DFT results

Task: estimate the PBE0-D3(BJ)//ωB97X-D3(BJ) result for gaseous GaH2(OEt) (name: ethoxodihydridogallium) (remark: not checked against measurements).
Answer: vertical ionization energy 9.88 eV, adiabatic ionization energy 9.02 eV, adiabatic electron affinity 0.32 eV and anion vertical detachment energy 1.16 eV

Q: What does B2GP-PLYP-D3(BJ)//ωB97X-D3(BJ) give for gaseous WCl5(OEt) (name: pentachloro(ethoxo)tungsten) (remark: not checked against measurements)?
A: The vertical ionization energy is 10.52 eV, the vertical electron affinity is 3.26 eV, the adiabatic electron affinity is 3.51 eV and the anion vertical detachment energy is 3.61 eV.

Task: estimate the ωB97M-V//ωB97X-D3(BJ) result for gaseous VO(OH)3 (name: trihydroxooxovanadium) (remark: not checked against measurements).
Answer: vertical ionization energy 11.55 eV and adiabatic ionization energy 11.05 eV

Q: What does PBE0-D3(BJ)//ωB97X-D3(BJ) give for gaseous TaF5(PH3) (name: pentafluoro(phosphine)tantalum) (remark: not checked against measurements)?
A: The vertical ionization energy is 11.78 eV, the adiabatic ionization energy (the cation is in loosely held pieces) is 9.71 eV, the vertical electron affinity is 0.31 eV, the adiabatic electron affinity is 0.87 eV and the anion vertical detachment energy is 1.73 eV.

Task: estimate the r2SCAN-D4//ωB97X-D3(BJ) result for gaseous Hf(NMe2)2(OH) (name: bis(dimethylamido)(hydroxo)hafnium) (remark: not checked against measurements).
Answer: vertical ionization energy 5.87 eV, adiabatic ionization energy 5.59 eV, vertical electron affinity 0.05 eV, adiabatic electron affinity 0.18 eV and anion vertical detachment energy 0.43 eV

Q: What does CCSD(T)//ωB97X-D3(BJ) give for gaseous B2Cl4 (name: diboron tetrachloride)?
A: The vertical ionization energy is 10.82 eV, the adiabatic ionization energy is 10.02 eV and the adiabatic electron affinity is 1.80 eV.

Task: estimate the B2GP-PLYP-D3(BJ)//ωB97X-D3(BJ) result for gaseous AlF3(thf) (name: trifluoro(tetrahydrofuran)aluminium) (remark: not checked against measurements).
Answer: vertical ionization energy 11.98 eV, adiabatic ionization energy (the cation is in loosely held pieces) 10.72 eV, adiabatic electron affinity (the anion is rearranged) 1.19 eV and anion vertical detachment energy (the anion is rearranged) 4.28 eV

Q: What does ωB97M-V//ωB97X-D3(BJ) give for gaseous In(NEtMe)2 (name: bis(ethylmethylamido)indium) (remark: not checked against measurements; spin-contaminated)?
A: The vertical ionization energy is 6.91 eV.